Cr₈Ru [I4/mmm, tetragonal] was studied in r2SCAN, where its ΔH_f equals 0.05 eV per atom.
Within r2SCAN, Sc₂O₂(TeO₃) [P2₁/c, monoclinic] is found to have a ΔH_f of -2.83 eV per atom.
Ag₂MgSiSe₄ [I4̄, tetragonal] was studied in r2SCAN+rVV10, where its ΔH_f equals -0.60 eV per atom.
Ca₂Pd₂Cd [Immm, orthorhombic] was studied in r2SCAN, where its ΔH_f equals -0.68 eV per atom.
Ca6Pd5 [I4/mmm] was studied in r2SCAN, where its ΔH_f equals -0.62 eV per atom.
Within r2SCAN, MoSiB [Cmcm, orthorhombic] is found to have a ΔH_f of -0.29 eV per atom.
chalcopyrite BeSiAs₂ [I4̄2d, tetragonal] was studied in HSE06+D3, where its ΔH_f equals -0.28 eV per atom.
Within r2SCAN+rVV10, YTiSi [P4/nmm] is found to have a ΔH_f of -0.76 eV per atom.
LaNiGa [P2₁/c, monoclinic] was studied in r2SCAN, where its ΔH_f equals -0.61 eV per atom.
Within r2SCAN+rVV10, La₄Sb₂O [I4/mmm, tetragonal] is found to have a ΔH_f of -1.75 eV per atom.
Cd4BeTe5 [R3m] was studied in r2SCAN+rVV10, where its ΔH_f equals -0.45 eV per atom.
delafossite AgGaO₂ [R3̄m, rhombohedral] was studied in r2SCANh, where its ΔH_f equals -1.43 eV per atom.